DFT results

amorphous oxide with a metal composition of In:Ga:Zn = 2:1:2, In atom (neighbours O at 2.10, 2.15, 2.17, 2.20, 2.23 and 2.24 Å; nearest metal Zn at 3.04 Å), quenched structure 5, no defects | HSE06 ΔSCF on r²SCAN geometries (remark: not checked against measurements; a learned potential made the glass) | core-level In 3d binding-energy shift (relative to its element's mean in the defect-free film): -0.20 eV
interstitial O near the interface of amorphous SiO2 on amorphous InGaZnO4, 4.7 Å into the amorphous InGaZnO4 from interface 1, bonded to 1 Ga + 1 In + 1 O at charge +2, bonded to 2 Ga + 2 In at charge -2, Fermi level at the VBM of amorphous InGaZnO4, against O2 molecules | HSE (remark: one site in one model; includes a wider rearrangement of the stack; not converged with the cell's size; not checked against measurements) | formation energy (charge -1): 3.64 eV | formation energy (charge -2): 4.94 eV
baddeleyite-type hafnia, scandium–yttrium complex (Sc(Hf)–Y(Hf)), charge -1, spin 1/2, about C1 symmetry, nucleus: Hf with 7 O at 2.03 to 2.22 Å, 2.22 Å from the atom with the most spin | PBEsol on HSE06 geometries (remark: this charge is never the stable one) | net spin on the atom (in its Voronoi cell): -0.009 electrons
interstitial H atom near the interface of HfO2 with GaN(0001), interface 1: Ga-polar GaN (0001) vs. amorphous HfO2, site 1.0 Å inside the HfO2, bonded to 1 O when charged +1, to 2 Hf when charged -1, Fermi level at the GaN valence-band top, with respect to H2 molecules | HSE (remark: one site in one model; not converged with the cell's size; not checked against measurements) | formation energy (charge -1): 2.99 eV
gas-phase dissociative ionization e⁻ + Fe(C2Me2)(CO)4 → Fe(C2Me2)(CO)3⁺ + CO + 2 e⁻, C2Me2: 2-butyne | PBE0-D3(BJ)//ωB97X-D3(BJ) (remark: not checked against measurements; the double hybrid and the other functionals disagree; a ground state's spin is unsure) | thermochemical threshold energy at 0 K: 7.85 eV
dinickel silicide (No. 62), vacancy-assisted chromium migration, Ni sublattice, paired with V_Ni, lattice parameters b < a < c | r²SCAN (remark: not checked against measurements; activation energies built on it missed their lab check) | migration barrier (along [010]): 1.63 eV | upper bound on the migration barrier (within the (100) plane): 1.71 eV | upper bound on the migration barrier (in all three dimensions): 1.87 eV | top of the highest hop in which the guest moves (above the lowest guest-vacancy pair): 1.25 eV
bilayer of GaSe-type Ga2SeTe (Te-Ga-Ga-Se from the bottom) on ZrSe2 sliding from AbC AbbA to AbC BccB stacking, anion positions in capital letters, lowest plane first, strained to remove the lattice mismatch | LDA (remark: not checked against measurements) | lattice constant: 3.789 Å
amorphous phase of WO3, reaction W-O + H2 → W-H + H-O of one molecule with one W-O bond, at one 1.69 Å bond picked as typical, with the attacked W bonded to 5 O, and the leaving O to 1 W, in the product | r²SCAN+rVV10 (remark: a learned potential made the glass; its cells are open ones, with large voids; reducing the cations instead may be far more favourable; the attacked bond doesn't fully break) | Bader charge of the attacked W: 2.88 e | Bader charge of the leaving O: -1.09 e | Bader charge of the molecule's attacking H: -0.31 e | Bader charge of the transferred H: 0.68 e
three-coordinated Si defect (2 × Si, 1 × O neighbors) near the interface of Si(001) with HfO2, 0.4 Å into the Si from interface 1, the upper (001) face of Si against HfO2, total charge 0, reaction: Si-H + NH3 → Si-NH2 + H2 | RPBE + transition-state theory with a kT/h prefactor (remark: one path at one site in one model; not checked against measurements) | log10 of the zero-point-corrected forward rate per second (at 125 °C): -2.5 | log10 of the zero-point-corrected forward rate per second (at 400 °C): 4.0
reaction HfH(cyclo[CCHCHCHCH])(NH)Cl* → Hf(cyclo[CCHCHCHCH])(NH)Cl* + H* on Hf/N-terminated HfN(100) | rev-vdW-DF2 (remark: this method missed its lab check) | activation barrier from the adsorbed reactant: 0.63 eV
Cu (Fm-3m), Ta-F pair (Ta on Cu's site and F on Cu's site), 108-site supercell | r²SCAN | Ta-F distance (in the most stable configuration found): 2.01 Å
amorphous oxide with a metal composition of In:Ga:Zn = 2:1:3, O atom (neighbours Ga at 1.84 Å (which has 4 O), In at 2.13 Å (5 O), In at 2.15 Å (5 O); 2.36 Å from the defect) at an O vacancy (charge 0; the missing O was bonded to 1 In, 1 Ga and 2 Zn; nearest metals Zn at 1.6 Å, Zn at 1.6 Å, In at 2.0 Å, Ga at 2.3 Å and Zn at 3.3 Å), 1 eV broadening, energies calibrated against the measured ZnO peak | LAK with a full core hole on r²SCAN geometries (remark: such values missed their lab check; a learned potential made the glass) | onset of the O K-edge absorption (where the cross-section reaches 0.25 Mb): 531.80 eV | centroid of the O K-edge absorption (over 528 to 548 eV): 538.38 eV | peak energy of the O K-edge absorption (the only peak): 534.6 eV
surface reaction SiH2I2_ad → SiHI2_ad + H_ad on Si-terminated Mo3Si(110) in the presence of 17.0 coadsorbed O per nm², 1.35 nm² surface supercell | harmonic transition-state theory on rev-vdW-DF2 (remark: this method missed its lab check on clean surfaces' barriers; the layer has a lower arrangement that the search missed; the barrier may be too high, as the path starts above the reactants' lowest state; the saddle has no imaginary mode on a rigid slab; the surface itself rearranges; counts from the reactant's rearranged layer; the top may be too high, as its layer is in a higher form than the reactant's; the search may have missed a lower arrangement of the layer; may include a further rebuilding of the surface; any barrier to entering the layer is left out; the saddle is mainly another motion than the bond's breaking) | log10 of the reaction probability per collision from the gas (300 °C, if the layer doesn't block it): -5.6
gaseous GeF(hmds), name: (bis(trimethylsilyl)amido)fluorogermanium | ωB97M-V//ωB97X-D3(BJ) | N 2p share of the orbital emptied by vertical ionization: 54 % | C 2p share of the orbital emptied by vertical ionization: 26 % | Ge 4p share of the orbital emptied by vertical ionization: 8 % | root-mean-square radius of the orbital emptied by vertical ionization: 2.1 Å
hydrogen transfer from SiH2Cl* to the Sc/Si-terminated ScSi(010) surface (c < a < b axis convention) to give SiHCl* and H* | r²SCAN+rVV10//rev-vdW-DF2 (remark: the same calculation in rev-vdW-DF2 missed its lab check; the barrier may be far too high, as the top wasn't joined to the reactant; no saddle, as the path falls straight to the products) | energy of the proposed path's top above the adsorbed reactant: 0.48 eV
alpha-aluminum oxide, carbon–fluorine complex (C(O)–F(O)), charge 0, spin 1/2, about C1 symmetry, nucleus: Al with 5 O at 1.88 to 2.06 Å and 1 C at 1.90 Å, 1.9 Å from the atom with the most spin | DD-PBE0 on HSE06 geometries (remark: the isotropic part lacks core polarization) | isotropic ²⁷Al hyperfine coupling a: 6.31 MHz | axial ²⁷Al hyperfine coupling b (A∥ = a + 2b): 4.75 MHz
reaction Ta(CH3)3Cl2* → Ta(CH2)(CH3)2Cl2* + H* on Al-terminated Al3Ta(110) precovered with 5.0 C2H5 per nm², 1.4 nm² surface supercell | RPBE//rev-vdW-DF2 (remark: the layer rearranges into a higher form than its reference, and a lower one may exist; a lower path may have been missed; the reactant is unbound in this method, so this means little) | activation barrier from the adsorbed reactant: 3.47 eV
diamond (carbon), substitutional selenium dopant, total magnetization (μB): 0 for q = +2, 1 for q = +1 | HISS (remark: such values missed their lab check) | emission width at 0 K (hole capture at charge +1): 0.42 eV
P atom dissolved interstitially in amorphous Ta50Si20N30, optimized from starting points in the largest free-volume pockets, avg. over sites | PBEsol on r²SCAN geometries (remark: not checked against measurements; a learned potential made the glass; the glass settled further at some sites) | solution energy (against bulk P): -0.19 eV
amorphous In-Ga-Zn oxide (In:Ga:Zn = 4:1:1), O atom (bonded to 1 In, 1 Ga and 1 Zn; 2.65 Å from the defect) at an O vacancy (charge 0; the missing O was bonded to 2 In, 1 Ga and 1 Zn; nearest metals Zn at 1.7 Å, Ga at 2.0 Å, In at 2.4 Å, In at 2.6 Å and Ga at 3.2 Å) | r²SCAN (remark: such values missed their lab check; a learned potential made the glass) | quadrupole coupling C_Q of ¹⁷O: 5.67 MHz | field-gradient asymmetry η: 0.48
amorphous oxide with a metal composition of In:Ga:Zn = 1:4:1, H atom (of a hydroxyl; nearest O at 0.966 and 2.41 Å; its O has Ga at 1.98 Å (which has 5 O), In at 2.29 Å (6 O)) at interstitial H (charge -1; as a hydroxyl; nearest metals Ga at 2.4 Å, Ga at 2.4 Å, Ga at 2.5 Å, In at 2.6 Å and Ga at 2.8 Å) | r²SCAN (remark: such values missed their lab check, which had only other elements; a learned potential made the glass; metals trap two of the electrons, and in HSE06 such forms are almost never as stable as charge +1; includes a lasting rearrangement of the glass) | quadrupole coupling C_Q of ²H: 0.302 MHz | field-gradient asymmetry η: 0.05
elementary step CH3CH2OH* → CH2CH2OH* + H* on (CH3)3CN-covered Mo(110) with 2.9 preadsorbed (CH3)3CN per nm², 1.75 nm² surface supercell | optB88-vdW//rev-vdW-DF2 (remark: the same calculation in rev-vdW-DF2 missed its lab check on clean surfaces' barriers; the clean surface's cell may differ in width) | energy of the transition state less that on the clean surface, both relative to the gas: 0.61 eV
Ga2O3 (amorphous), O atom (neighbours Ga at 1.76 Å (which has 4 O), Ga at 1.83 Å (5 O)), defect-free, melt-quenched sample 5, broadened by 1 eV, energy scale aligned to the experimental peak of ZnO | r²SCAN with half a core hole (remark: such values missed their lab check; a learned potential made the glass) | peak energy of the O K-edge absorption (5th of 5 peaks): 547.1 eV
polar orthorhombic Hf0.5Zr0.5O2 (space group Pca2_1) with 3.12% of the cations replaced by Sr and 3.12% by W, zero external stress, one Hf15Zr15SrWO64 SQS supercell, one domain, index 1 for the long axis and 3 for the polar axis, pointing along P relative to fluorite | LDA (remark: not checked against measurements) | elastic constant C11: 384 GPa | elastic constant C22: 390 GPa | elastic constant C33: 365 GPa | elastic constant C23: 134 GPa | elastic constant C13: 123 GPa | elastic constant C12: 158 GPa
In-Zn-O in the amorphous phase (In:Zn at. ratio 2:1), O atom (bonded to 3 In; 3.11 Å from the defect) at interstitial H (charge -1; as H on metal; nearest metals Zn at 1.6 Å, Zn at 2.2 Å, Zn at 2.7 Å, In at 2.8 Å and Zn at 3.0 Å) | r²SCAN (remark: such values missed their lab check; a learned potential made the glass; usually not the lowest form at this charge; includes a lasting rearrangement of the glass) | quadrupole coupling C_Q of ¹⁷O: 4.85 MHz | field-gradient asymmetry η: 0.47
an O vacancy near the interface of amorphous Al2O3 on monolayer MoS2, 3.7 Å into the amorphous Al2O3 from interface 1, total charge 0, reaction: the O vacancy + H2 → 2 H on its cations | r²SCAN+rVV10 (remark: one path at one site in one model; an end point may not be fully relaxed; may include a change elsewhere in the stack; only H's modes are counted, with one too many at the saddle; not checked against measurements) | zero-point correction to the forward barrier (with hydrogen): -0.118 eV | zero-point correction to the forward barrier (with deuterium): -0.084 eV | zero-point correction to the reverse barrier (with hydrogen): -0.192 eV | zero-point correction to the reverse barrier (with deuterium): -0.136 eV | zero-point correction to the reaction energy (with hydrogen): 0.074 eV | zero-point correction to the reaction energy (with deuterium): 0.052 eV
polar Pca2₁ orthorhombic Hf0.5Zr0.5O2, (101) film, -2% biaxial strain, Hf16Zr16O64 SQS cell, homogeneous polarization switching via Pbcm with O crossing the cation planes | r²SCAN+rVV10 (remark: this method missed its lab check; real films switch at far lower fields) | intrinsic coercive field from the path's steepest slope (forward): 13.8 MV/cm | intrinsic coercive field from the path's steepest slope (backward): 13.9 MV/cm
periclase (magnesia), titanium–vacancy complex (Ti(Mg)–v(Mg)), charge -2, S = 1, approximately C2v symmetry | PBEsol on HSE06 geometries | net spin on all the Mg atoms: 0.14 electrons | net spin on all the O atoms: 0.30 electrons | net spin on all the Ti atoms: 1.56 electrons
cubic gallium(III) arsenide, silicon–zinc complex (Si(Ga)–Zn(Ga)), charge 0, atom: Si with 4 As at 2.37 to 2.40 Å, part of the defect | HSE06 ΔSCF on r²SCAN geometries (remark: such values missed their lab check; one k-point can split like atoms by about 0.3 eV; the frozen core may make Si's shifts 10 to 20% too large) | core-level Si 2p binding-energy shift (relative to Si on Ga's site at charge +1): -0.28 eV
5-coordinated surface site of ScF3 (100), reaction Sc(OH)* + 2 F* → Sc vacancy + ScF2(OH)(g) at a top Sc atom (originally bonded to 5 F), surface unit cell of 1.62 nm² | rev-vdW-DF2//r²SCAN+rVV10 (remark: not checked against measurements; includes a rearrangement of the surface; the vacancy's form may be peculiar to r2SCAN+rVV10) | desorption energy of the etch product: 5.15 eV
B4 zinc(II) oxide, copper–sodium complex (Cu(Zn)–Na(Zn)), charge -1, spin 1/2, about Cs symmetry, nucleus: Zn with 4 O at 1.92 to 1.98 Å, 3.2 Å from the atom with the most spin, mean of 2 alike | r²SCAN on HSE06 geometries | quadrupole coupling eQVzz/h of ⁶⁷Zn: -8.83 MHz | net spin on the atom (in its Voronoi cell): 0.003 electrons
α-cristobalite SiO2 (101) with a trimethylsiloxy grafting density of 2.4 nm⁻² and a surface OH density of 2.4 nm⁻², C atom (in a molecule with no bond to the surface; bonded to 2 H and 2 C) of intact adsorbed EtCOOH, θ = 0.61 nm⁻² | HSE06 ΔSCF on r²SCAN+rVV10 geometries (remark: its lab check passed, but had no case like this; one of several forms of this termination; at best metastable, as a reacted form is lower) | core-level C 1s binding energy (from the vacuum level of the adsorbate-free surface, calibrated to one measured line): 290.50 eV